the reaction CH2NH2* → CHNH2* + H* on Mo(111)
functional: optB88-vdW//rev-vdW-DF2
remark: not checked against measurements
reaction energy (each species adsorbed separately): 0.03 eV